Computed values

At the r2SCAN level, Ge2BiSb3Te8 (#8) (at 2 GPa) shows a maximum first-shell bond length around antimony of 3.250 angstrom and a volume change of -5.199 %.

According to r2SCAN, OsSb2 (osmium diantimonide) (#58) (-1% uniaxial strain along [100]) has a maximum first-shell bond length around antimony of 3.254 angstrom and an average transverse strain of 0.301 %.

At the PBE level, Au2PbPSb (#38) (+1.5% biaxial strain in the (001) plane) shows a maximum first-shell bond length around antimony of 2.623 angstrom and a lattice strain Δd/d0 of the (001) planes of -1.012 %.

According to PBE, Ge2Sb2Te5 (GST225) (#8) (+2% biaxial strain in the (001) plane) has a maximum first-shell bond length around antimony of 3.351 angstrom and a lattice strain Δd/d0 of the (001) planes of -0.589 %.

According to PBEsol, Ag12Sn3Sb (Pmm2) (+1% uniaxial strain along [100]) has a maximum first-shell bond length around antimony of 3.004 angstrom and an average transverse strain of -0.378 %.

At the PBEsol level, In4Al2P5Sb (#6) (-3% uniaxial strain along [001]) shows a maximum first-shell bond length around antimony of 2.739 angstrom and an average transverse strain of 0.727 %.

At the PBEsol level, AlSb (aluminium antimonide) (#63) (-3% uniaxial strain along [010]) shows a maximum first-shell bond length around antimony of 2.858 angstrom and an average transverse strain of 0.912 %.

At the r2SCAN level, Ge2Sb2Se2Te3 (Cm) (+1.5% uniaxial strain along [100]) shows a maximum first-shell bond length around antimony of 3.344 angstrom and an average transverse strain of -0.123 %.

At the PBEsol level, In4Ga2As3Sb3 (#38) (at 1.5 GPa) shows a maximum first-shell bond length around antimony of 3.035 angstrom and a volume change of -2.879 %.

According to PBE, ordered InP0.5As0.25Sb0.25 (#25) (+1.5% uniaxial strain along [010]) has a maximum first-shell bond length around antimony of 2.819 angstrom and an average transverse strain of -0.428 %.

According to LDA, ordered Ga0.625Al0.375As0.5Sb0.5 (#8) (+1% uniaxial strain along [100]) has a maximum first-shell bond length around antimony of 2.660 angstrom and an average transverse strain of -0.222 %.

According to PBE+D3(BJ), ordered Sb2S1.5Se1.5 (#6) (+1.2% biaxial strain in the (001) plane) has a maximum first-shell bond length around antimony of 3.316 angstrom and a lattice strain Δd/d0 of the (001) planes of -1.044 %.

At the PBEsol level, ordered In0.5Ga0.5P0.5Sb0.5 (#25) (+1.2% biaxial strain in the (100) plane) shows a maximum first-shell bond length around antimony of 2.773 angstrom and a lattice strain Δd/d0 of the (100) planes of -0.740 %.

At the PBE+D3(BJ) level, BiSbNb2Cl16 (#5) (+2% uniaxial strain along [010]) shows a maximum first-shell bond length around antimony of 2.378 angstrom and an average transverse strain of -0.670 %.

According to PBEsol, ordered InP0.25Sb0.75 (#25) (+3.6% uniaxial strain along [001]) has a maximum first-shell bond length around antimony of 2.852 angstrom and an average transverse strain of -1.214 %.

According to PBEsol, BaSb2 (P21/m) (-2.4% uniaxial strain along [001]) has a maximum first-shell bond length around antimony of 2.951 angstrom and an average transverse strain of 0.703 %.

At the PBEsol level, BiSb (P2/c) (+0.5% biaxial strain in the (001) plane) shows a maximum first-shell bond length around antimony of 3.502 angstrom and a lattice strain Δd/d0 of the (001) planes of -0.046 %.

At the r2SCAN level, ordered In0.75Al0.25Sb (#8) (+2% biaxial strain in the (010) plane) shows a maximum first-shell bond length around antimony of 2.900 angstrom and a lattice strain Δd/d0 of the (010) planes of -1.192 %.

According to PBEsol, ordered In0.5Ga0.5As0.5Sb0.5 (#25) (+1.6% biaxial strain in the (100) plane) has a maximum first-shell bond length around antimony of 2.791 angstrom and a lattice strain Δd/d0 of the (100) planes of -0.983 %.

At the PBEsol level, Ni2GaSb (Pmn21) (+2.4% biaxial strain in the (001) plane) shows a maximum first-shell bond length around antimony of 2.641 angstrom and a lattice strain Δd/d0 of the (001) planes of -4.108 %.

According to PBE, InSb (indium monoantimonide) (#59) (+0.5% biaxial strain in the (100) plane) has a maximum first-shell bond length around antimony of 3.107 angstrom and a lattice strain Δd/d0 of the (100) planes of -0.402 %.

At the PBEsol level, Ni2InSb (#31) shows a maximum first-shell bond length around antimony of 2.636 angstrom.

At the PBEsol level, ordered Ba0.5Sr0.5Sb2O6 (#10) (+2.25% uniaxial strain along [100]) shows a maximum first-shell bond length around antimony of 2.036 angstrom and an average transverse strain of -0.800 %.

At the PBE level, Ca2FeSbO6 (#11) (+1.5% biaxial strain in the (100) plane) (remark: not the ground state) shows a maximum first-shell bond length around antimony of 2.061 angstrom and a lattice strain Δd/d0 of the (100) planes of -1.218 %.

According to PBEsol, In3SbBi2 (Pmm2) (-1% biaxial strain in the (001) plane) has a maximum first-shell bond length around antimony of 3.027 angstrom.

At the PBE level, BiFe2SbO6 (#8) (-1% biaxial strain in the (100) plane) shows a maximum first-shell bond length around antimony of 2.091 angstrom and a lattice strain Δd/d0 of the (100) planes of 0.264 %.

According to r2SCAN, NiAg11Sn3Sb (#6) (-1% biaxial strain in the (100) plane) has a maximum first-shell bond length around antimony of 3.328 angstrom and a lattice strain Δd/d0 of the (100) planes of 1.530 %.

At the PBEsol level, ordered Ga0.5Al0.5As0.5Sb0.5 (#25) shows a maximum first-shell bond length around antimony of 2.631 angstrom.

At the PBE level, La2Au3Sb (#25) shows a maximum first-shell bond length around antimony of 2.787 angstrom.

According to r2SCAN, Ga2AlSb3 (C2/m) (-1% biaxial strain in the (001) plane) has a maximum first-shell bond length around antimony of 3.252 angstrom and a lattice strain Δd/d0 of the (001) planes of 0.835 %.

According to PBE+D3(BJ), Sb2Se3 (diantimony triselenide) (#62) (+1.5% uniaxial strain along [010]) has a maximum first-shell bond length around antimony of 3.117 angstrom and an average transverse strain of -0.508 %.

At the PBEsol level, ordered In0.2Al0.2Ga0.6Sb (#6) (+1% uniaxial strain along [001]) shows a maximum first-shell bond length around antimony of 2.823 angstrom and an average transverse strain of -0.219 %.